trigonal CaBi<sub>2</sub>O<sub>6</sub> (space group P-31m, No. 162)
functional: HSEsol
E<sub>form</sub>: -1.36 eV per atom

MoSi2-type FeAl2 (space group I4/mmm)
functional: DFT (r2SCAN)
calculated bandgap energy: 0.00 eV

Ag2Ni2AsO6 (space group C2/m)
functional: DFT (r2SCAN)
remark: the magnetic order is undecided
site magnetic moment (max.): 1.34 Bohr magnetons
magnetization: 0.26 T
modulus of the electron spin polarization P(E<sub>F</sub>): 100 %
energy gain of the FM state over the most stable alternative spin configuration: 0.0 meV per magnetic atom

LiSiB (space group F-43m), start: HSE06
functional: G0W0 from HSE06
minimum direct energy gap E<sub>g</sub> from HSE06-based G₀W₀: 3.35 eV
smallest vertical gap relative to the band gap E<sub>g</sub>, both from HSE06-based G₀W₀: 2.44 eV

BaAuC8 (space group C2/m)
functional: r²SCAN+rVV10
E<sub>form</sub>: -0.12 eV per atom

orthorhombic PdPt<sub>3</sub>Sn<sub>4</sub>S<sub>4</sub> (space group Pca2<sub>1</sub>, No. 29)
functional: r²SCAN+rVV10
incompressibility: 126 GPa

rhombohedral Zr<sub>2</sub>CoAl<sub>3</sub> (space group R-3m, No. 166)
functional: DFT (r2SCAN)
calculated bandgap energy: 0.00 eV

orthorhombic Sc<sub>2</sub>ZrCo (space group Pnma, No. 62)
functional: DFT (r2SCAN)
net spin moment: 0.00 μB/atom

trigonal MgPtCdGa (space group P-3m1, No. 164)
functional: DFT (r2SCAN)
ρ: 9.23 g/cc
E<sub>coh</sub>: 3.41 eV per atom
N(E<sub>F</sub>): 0.23 per eV per atom

SrLa7Ti8Sb8O48 (space group P1)
functional: hybrid DFT (HSE06)
remark: the magnetic order is undecided
net spin moment: 0.01 μB/atom

orthorhombic NiB<sub>2</sub> (space group Pmmn, No. 59)
functional: DFT (LDA)
incompressibility: 260 GPa

tetragonal SrB<sub>2</sub>C<sub>2</sub> (space group P4/mbm, No. 127), (001) facet
functional: DFT (r2SCAN)
workfunction: 1.96 eV

tetragonal ordered ZnTe<sub>0.5</sub>S<sub>0.5</sub> (space group I-42d, No. 122)
functional: DFT (r2SCAN)
net spin moment: 0.00 μB/atom

LaRhAl2 (space group Cmcm)
functional: DFT (r2SCAN)
volume: 20.7 Å³/atom

rhombohedral NdAlO<sub>3</sub> (space group R-3c, No. 167), Ni at an interstitial site
functional: the study of a defect (r²SCAN, against HSE06's band edges)
defect formation energy E<sub>f</sub> (E<sub>F</sub> at midgap, most favorable chemical potentials): 4.75 eV
formation energy of interstitial Ni at mid-gap, referenced to elemental Ni: 4.75 eV

orthorhombic MnCo<sub>2</sub>Sn<sub>3</sub> (space group Cmmm, No. 65)
functional: DFT (r2SCAN)
mean E<sub>vac</sub> for a set of vacancies: 1.00 eV